Task: estimate the r2SCAN shifted to the HSE06 gap result for monoclinic Li3Cr2PuSe6 (C2/m, #12).
Answer: n(589 nm, E ⊥ ab) 2.76, real part of the refractive index for E ∥ a at 589 nm 3.03 and real part of the refractive index for E ∥ b at 589 nm 3.25

Q: What does r2SCAN shifted to the HSE06 gap give for monoclinic RbLiTiS3 (C2/c, #15)?
A: The real part of the refractive index for E ∥ b at 589 nm is 2.55, the refractive index at 589 nm for light polarized at 8° to a is 2.57 and the RI at 589 nm (close to the ab-plane normal) is 3.24.

Q: What does r2SCAN+rVV10 shifted to the HSE06 gap give for trigonal Ta3TeI4Cl3 (P3m1, #156)?
A: The ordinary index n_o at 589 nm (E ⊥ c) is 2.53 and the n_c(589 nm) is 2.69.

Task: estimate the r2SCAN+rVV10 shifted to the HSE06 gap result for triclinic C18H34N4O6 (P-1, #2).
Answer: refractive index at 589 nm at 37° to the c axis 1.57, refractive index n at 40° from [010] (λ = 589 nm) 1.63 and refractive index at 589 nm for light polarized at 34° to a 1.65

Q: What does r2SCAN+rVV10 shifted to the HSE06 gap give for triclinic C7H12ClCuN5O6 (P-1, #2)?
A: The refractive index n at 37° from [010] (λ = 589 nm) is 1.61, the refractive index at 589 nm for light polarized at 21° to a is 1.86 and the refractive index at 589 nm at 16° to the c axis is 1.97.

Q: What does r2SCAN+rVV10 shifted to the HSE06 gap give for monoclinic K2Cd2SnTe4 (C2/m, #12)?
A: The RI at 589 nm (close to the ab-plane normal) is 3.26, the real part of the refractive index for E ∥ b at 589 nm is 3.37 and the refractive index at 589 nm for light polarized at 10° to a is 3.41.

Task: estimate the r2SCAN shifted to the HSE06 gap result for orthorhombic NdOsO4 (Pna21, #33).
Answer: real part of the refractive index for E ∥ a at 589 nm 3.04, real part of the refractive index for E ∥ b at 589 nm 3.68 and n_c(589 nm) 3.30

Task: estimate the r2SCAN shifted to the HSE06 gap result for rhombohedral Sr3MgPdO6 (R-3c, #167).
Answer: ordinary index n_o at 589 nm (E ⊥ c) 2.11 and n_c(589 nm) 2.21

Q: What does r2SCAN+rVV10 shifted to the HSE06 gap give for monoclinic C4H8N10O6 (P21/c, #14)?
A: The refractive index at 589 nm at 20° to the c axis is 1.48, the real part of the refractive index for E ∥ b at 589 nm is 2.05 and the refractive index at 589 nm for light polarized at 45° to a is 2.05.

Q: What does r2SCAN+rVV10 shifted to the HSE06 gap give for orthorhombic BaCeAgSe3 (Cmcm, #63)?
A: The real part of the refractive index for E ∥ a at 589 nm is 2.49, the real part of the refractive index for E ∥ b at 589 nm is 2.42 and the n_c(589 nm) is 2.46.

Task: estimate the r2SCAN+rVV10 shifted to the HSE06 gap result for monoclinic C6H4BrClO (P21/c, #14).
Answer: real part of the refractive index for E ∥ b at 589 nm 1.67, refractive index at 589 nm for light polarized at 41° to a 1.84 and refractive index at 589 nm at 22° to the c axis 2.05

Task: estimate the r2SCAN+rVV10 shifted to the HSE06 gap result for tetragonal FrAuBr3 (I4/mmm, #139).
Answer: ordinary index n_o at 589 nm (E ⊥ c) 1.28 and n_c(589 nm) 2.30

Q: What does r2SCAN+rVV10 shifted to the HSE06 gap give for orthorhombic RbTl4I5 (Immm, #71)?
A: The real part of the refractive index for E ∥ a at 589 nm is 2.38, the real part of the refractive index for E ∥ b at 589 nm is 2.40 and the n_c(589 nm) is 2.37.

Task: estimate the r2SCAN+rVV10 shifted to the HSE06 gap result for rhombohedral Li3Tl3CdBr8 (R-3m, #166).
Answer: ordinary index n_o at 589 nm (E ⊥ c) 2.07 and n_c(589 nm) 2.19

Q: What does r2SCAN shifted to the HSE06 gap give for tetragonal Rb3Ta(O2)4 (I-42m, #121)?
A: The ordinary index n_o at 589 nm (E ⊥ c) is 1.65 and the n_c(589 nm) is 1.74.

Q: What does r2SCAN+rVV10 shifted to the HSE06 gap give for ThS3 (Cmcm)?
A: The real part of the refractive index for E ∥ a at 589 nm is 2.63, the real part of the refractive index for E ∥ b at 589 nm is 2.38 and the n_c(589 nm) is 2.52.

Task: estimate the r2SCAN+rVV10 shifted to the HSE06 gap result for monoclinic Sr2VS4 (P21/m, #11).
Answer: refractive index at 589 nm for light polarized at 50° to a 2.29, refractive index n at 29° from [010] (λ = 589 nm) 2.34 and refractive index at 589 nm at 32° to the c axis 2.92

Q: What does r2SCAN+rVV10 shifted to the HSE06 gap give for KNbOI4 (C2)?
A: The real part of the refractive index for E ∥ b at 589 nm is 2.31, the refractive index at 589 nm for light polarized at 5° to a is 3.20 and the RI at 589 nm (close to the ab-plane normal) is 3.49.

Task: estimate the r2SCAN shifted to the HSE06 gap + spin-orbit coupling result for orthorhombic Rb2LiAlBi2 (Ibam, #72).
Answer: real part of the refractive index for E ∥ a at 589 nm 3.36, real part of the refractive index for E ∥ b at 589 nm 3.41 and n_c(589 nm) 3.78

Q: What does r2SCAN+U shifted to the HSE06 gap give for triclinic Mg2CrV3O11 (P-1, #2)?
A: The refractive index at 589 nm at 34° to the c axis is 2.08, the refractive index n at 12° from [010] (λ = 589 nm) is 2.14 and the refractive index at 589 nm for light polarized at 54° to a is 2.18.

Task: estimate the r2SCAN+rVV10 shifted to the HSE06 gap result for tetragonal Ga2BiP (I-42d, #122).
Answer: ordinary index n_o at 589 nm (E ⊥ c) 5.29 and n_c(589 nm) 4.98

Q: What does r2SCAN+rVV10 shifted to the HSE06 gap give for triclinic C8H7N3O2 (P-1, #2)?
A: The refractive index n at 33° from [010] (λ = 589 nm) is 1.50, the refractive index at 589 nm for light polarized at 36° to a is 1.87 and the refractive index at 589 nm at 40° to the c axis is 2.19.

Q: What does r2SCAN+U shifted to the HSE06 gap give for monoclinic CaMoF5 (P21/c, #14)?
A: The refractive index at 589 nm at 6° to the c axis is 1.53, the n(589 nm) nearly ⊥ bc is 1.54 and the real part of the refractive index for E ∥ b at 589 nm is 1.55.

Task: estimate the r2SCAN+rVV10 shifted to the HSE06 gap result for monoclinic CaReO4I (C2/m, #12).
Answer: refractive index at 589 nm for light polarized at 54° to a 1.94, refractive index at 589 nm at 27° to the c axis 1.95 and real part of the refractive index for E ∥ b at 589 nm 1.96

Q: What does r2SCAN+U+rVV10 shifted to the HSE06 gap give for monoclinic MnF3·3H2O (P21/c, #14)?
A: The refractive index at 589 nm for light polarized at 40° to a is 1.46, the real part of the refractive index for E ∥ b at 589 nm is 1.47 and the refractive index at 589 nm at 49° to the c axis is 1.51.

Q: What does r2SCAN+rVV10 shifted to the HSE06 gap give for Tl2Hg3Se4 (C2/c)?
A: The refractive index at 589 nm for light polarized at 25° to a is 3.58, the refractive index at 589 nm at 51° to the c axis is 3.71 and the real part of the refractive index for E ∥ b at 589 nm is 3.76.

Q: What does r2SCAN shifted to the HSE06 gap give for wurtzite-stannite Cu2MnGeS4?
A: The real part of the refractive index for E ∥ a at 589 nm is 2.94, the real part of the refractive index for E ∥ b at 589 nm is 3.05 and the n_c(589 nm) is 3.07.

Q: What does r2SCAN+rVV10 shifted to the HSE06 gap give for monoclinic K3Pr2HoSe6 (C2/m, #12)?
A: The n(589 nm, E ⊥ ab) is 2.32, the real part of the refractive index for E ∥ b at 589 nm is 2.51 and the real part of the refractive index for E ∥ a at 589 nm is 2.51.

Q: What does r2SCAN+rVV10 shifted to the HSE06 gap give for monoclinic K2Ag2ThTe4 (C2/m, #12)?
A: The refractive index at 589 nm at 33° to the c axis is 2.96, the refractive index at 589 nm for light polarized at 13° to a is 3.20 and the real part of the refractive index for E ∥ b at 589 nm is 3.24.

Q: What does r2SCAN shifted to the HSE06 gap give for trigonal Cs2Ge4O7 (P-3m1, #164)?
A: The ordinary index n_o at 589 nm (E ⊥ c) is 1.86 and the n_c(589 nm) is 1.81.

Q: What does r2SCAN+rVV10 shifted to the HSE06 gap give for monoclinic CsInP2Se7 (C2, #5)?
A: The n_c(589 nm) is 2.61, the real part of the refractive index for E ∥ b at 589 nm is 2.73 and the RI (589 nm, ⊥ bc plane) is 2.82.

Task: estimate the r2SCAN+U+rVV10 shifted to the HSE06 gap result for monoclinic C2H10Cr2N2O7 (C2/c, #15).
Answer: RI (589 nm, ⊥ bc plane) 1.93, real part of the refractive index for E ∥ b at 589 nm 1.98 and n_c(589 nm) 2.03